At the r2SCAN+rVV10 level, the (0 0 1) face of monoclinic Cs3 I1 Sb1 (C2/m) shows a surface energy of 0.10 J/m².